Calculated properties

The reaction O-H* + AlMe2(OiPr) → O-AlMe(OiPr)* + CH4 (first ligand exchange) on hydroxylated monoclinic HfO2(-111), with 2.3 terminal OH and 2.3 bridging OH per nm² (1.31 nm² cell) was studied in r²SCAN+rVV10, where its highest occupied level of the slab (after the step, with any gaseous product gone, relative to vacuum) equals -6.71 eV, its lowest unoccupied level of the slab (after the step, with any gaseous product gone, relative to vacuum) equals -1.94 eV and its change in the cell's outward dipole (after the step, with any gaseous product gone, from the surface before the step) equals 0.18 e Å.
Within r²SCAN+rVV10, a full inhibitor layer of benzoic acid (bound by PhCOOH + NH2* → C7H5O2* + NH3) on amorphous Si3N4 with 4.3 NH2 and 4.3 NH per 100 Å² of surface (1.16 nm² cell, 4.3 molecules per nm²) (remark: one patch of a glass that a learned potential made; the slab has a lower form) is found to have a highest occupied level of the slab (relative to vacuum) of -4.66 eV and a lowest unoccupied level of the slab (relative to vacuum) of -1.83 eV.
Within r²SCAN+rVV10, the etch step (*Ge)SiCl3 → *GeCl + SiCl2(g) (SiCl2 leaving; once the site has reacted with 2 Cl2) on Cl/Si0.5Ge0.5(100)-(2×1) at a coverage of one Cl on each dimer atom (at the Si that starts bonded to Cl at 2.07, Cl at 2.07, Cl at 2.08, Cl at 2.69 and Ge at 2.55 Å, whose 2.07 Å bond breaks, whose 2.55 Å bond breaks, 1.22 nm² cell) (remark: includes the strain of a crowded layer; its k-points omit Γ, so the gap may be too wide; one random arrangement of the alloy) is found to have a highest occupied level of the slab (before the step, relative to vacuum) of -6.47 eV and a lowest unoccupied level of the slab (before the step, relative to vacuum) of -4.92 eV.
Within r²SCAN+rVV10, the etch step (*O)3Si(CH3) + H2O(g) → (*O)3Si(OH) + CH4(g) (H2O replacing CH3) on α-cristobalite SiO2(101) surface with 4.9 single silanols/nm² (1.63 nm² cell) is found to have a highest occupied level of the slab (before the step, relative to vacuum) of -7.98 eV, a lowest unoccupied level of the slab (before the step, relative to vacuum) of -1.35 eV and a change in the cell's outward dipole (at the transition state, from the surface before the step) of 0.01 e Å.
Within r²SCAN+rVV10, the etch step (*Si)2(*SiH)Si(NH2) + H2O(g) → (*Si)2Si(NH2)(OH) + *SiH2 (H2O breaking the Si-Si dimer bond) on Si(100)(2×1) with two H atoms per dimer (one on each Si) (1.18 nm² cell) (remark: its k-points omit Γ, so the gap may be too wide) is found to have a highest occupied level of the slab (before the step, relative to vacuum) of -4.96 eV and a lowest unoccupied level of the slab (before the step, relative to vacuum) of -3.28 eV.
α-Al2O3(0001) bearing 15.3 bridging OH groups per nm², after uptake of 0.7 HF per nm² (1.37 nm² cell) was studied in HSE06//r²SCAN+rVV10 (remark: a rebuilt layer, which a real surface needn't reach), where its highest occupied level of the slab (relative to vacuum) equals -6.41 eV and its lowest unoccupied level of the slab (relative to vacuum) equals -0.68 eV.